Simulation summary

gaseous CF2ClCF2Cl, name: 1,2-dichlorotetrafluoroethane by ωB97X-D3(BJ) => Hirshfeld charge q(Cl) per atom 0.00 e, Hirshfeld charge q(C) per atom 0.12 e, Hirshfeld charge q(F) per atom -0.06 e